Simulation summary

formula & space group & system & method & remark & electron affinity [eV] \\
\hline
palladium silver fluoride PdAg2F5 & C2/c & (110) face, 9.6 Å film & DFT-r2SCAN & - & 5.50 \\
GeAs2 (germanium diarsenide) & - & two-dimensional structure & DFT-r2SCAN & - & 3.89 \\
Mg2CdZn2Se5 & R3m & (11-20) surface, 8.2 Å film & DFT-PBEsol & - & 3.88 \\
TlCl (thallium monochloride) & Fm-3m & (001) face, 12.7 Å film & TASK & - & 0.88 \\
CaY2Se4 & Imma & (110) surface, 8.7 Å film & DFT (LDA) & - & 3.91 \\
bismuth aluminum telluride BiAlTe3 & P21/m & (010) face, 12.4 Å film & HLE17 & - & 4.91 \\
cadmium mercury zinc sulfide Cd2HgZn2S5 & Cm & (010) face, 4.0 Å film & DFT-r2SCAN & - & 3.71 \\
lead tin sulfide Pb3SnS4 & C2/m & (010) face, 4.1 Å film & DFT-PBEsol & - & 3.20 \\
MgBeCd2Te4 & Cm & (010) surface, 4.4 Å film & DFT-r2SCAN & - & 2.98 \\
indium gallium aluminum oxide InGaAl2O6 & C2/c & (001) face, 5.2 Å film & DFT-PBEsol & - & 5.30 \\
strontium nickel fluoride SrNiF4 & - & (010)-cut slab, about 7 Å thick (on the ordered crystal's own axes), with Br for the outermost F & HSE12s & - & 2.83 \\
K4OBr2 & I4/mmm & (100) surface, 7.7 Å film & HSEsol+SOC & - & 1.45 \\
vacancy-ordered double perovskite rubidium hexabromopalladate(IV) & Fm-3m & (110) face, 7.3 Å film & HISS & - & 5.26 \\
ordered Ba0.5Sr0.5Te & P4/mmm & (110) face, 13.6 Å film & MS0 & - & 2.28 \\
Al5As2Sb3 & Cm & (010) surface, 8.4 Å film & HSE12s & - & 4.10 \\
ZrS2 (zirconium disulphide) & P21/m & (100) face, 9.6 Å film & optB88-vdW & - & 5.15 \\
cesium aluminum selenide CsAlSe2 & C2/c & (001) face, 11.1 Å film & WC & - & 2.49 \\
ordered CdS0.75Te0.25 & R3m & (11-20) face, 8.5 Å film & DFT-HSE06 & - & 3.89 \\
ordered SnS0.2Te0.8 & R-3m & (11-20) face, 4.4 Å film & DFT-PBEsol & - & 3.74 \\
cerium titanium oxide CeTi2O6 & P-31m & (11-20) face, 10.1 Å film & MGGAC & - & 5.51 \\
Cd2MgSSe2 & Imm2 & (010) face, 12.6 Å film & vdW-DF & - & 4.20 \\
Pt2HfS3Se3 & - & tellurium substituting for sulfur (site 2 of 3) in a sheet, 1 in 9 & r²SCAN+rVV10 & - & 4.62 \\
orthorhombic bismuth iron oxide & - & (100) face, 11.1 Å film & r²SCAN+rVV10 & not the ground state & 4.76 \\
Cu2GeS2Se & Imm2 & (010) face, 11.2 Å film & DFT-r2SCAN & - & 4.53 \\
francium thorium iodide Fr2ThI6 & P-3m1 & (10-10) face, 21.8 Å film & DFT-r2SCAN & - & 2.33 \\
ordered WSe0.5Te1.5 & Cm & two-dimensional structure, 4 layers & r²SCAN+rVV10 & doubtful & 3.56 \\
rubidium mercury oxide Rb4Hg2O & C2/m & (010) face, 8.5 Å film & DFT-PBEsol & doubtful: the cells may differ in a second way, such as a distortion that only some of them made, so their differences needn't come from the stated change & 1.77 \\
MgPbSnSe3 & P3m1 & (11-20) surface, 6.2 Å film & DFT-PBEsol & - & 4.17 \\
strontium chromium fluoride SrCrF6 & R-3m & (11-20) face, 3.6 Å film & vdW-DF2 & - & 6.93 \\
silver sulfide Ag2S3 & Fdd2 & (100) face, 6.0 Å film & DFT (LDA) & - & 4.95 \\
magnesium beryllium zinc oxide MgBeZn2O4 & I-42m & (100) face, 8.8 Å film & DFT-HSE06 & - & 5.02 \\
Sn3GeS4Se4 & - & two-dimensional structure & DFT-HSE06 & - & 5.27 \\